Crystal & Symmetry & System & Theory & Result \\
\hline
Bi1 Mg1 O6 Rh2 & R3, rhombohedral & - & PBEsol+DMFT & maximum PM-phase persistent d-shell moment 0.083 μ_B; largest instantaneous d-electron local moment 1.167 μ_B \\
Co2 Ga2 Sr1 & P4/nmm, tetragonal & - & PBEsol+DMFT & maximum PM-phase persistent d-shell moment 0.237 μ_B; largest instantaneous d-electron local moment 1.418 μ_B; effective mass enhancement 1.464 \\
Ba1 Cr1 Cu1 Te3 & P2$_{1}$/m, monoclinic & (010)-oriented surface, 6.3 Å slab & PBEsol+DMFT & maximum PM-phase persistent d-shell moment 4.112 μ_B; largest instantaneous d-electron local moment 4.230 μ_B \\
Cl5 Cs2 Ni1 & I4mm, tetragonal & neutral Cl vacancy (site 2 of 2), cell size N$_{atoms}$ = 32 & PBEsol+DMFT & maximum PM-phase persistent d-shell moment 1.904 μ_B; largest instantaneous d-electron local moment 1.931 μ_B \\